DFT results

DFT (r2SCAN) predicts that cubic perovskite VBaO3 has a bulk modulus of 187 GPa. r2SCAN+U+rVV10 predicts that MnZnTeO6 (P312) has a magnetic moment of 0.00 μB per atom. r2SCAN+rVV10 gives the (31-1) surface of HfCu2Sr2Se5 (C2/m) a surface energy of 0.52 J/m². DFT (r2SCAN) gives Ru8NiSr7F48 (P1) a volume of 13.4 Å³ per atom.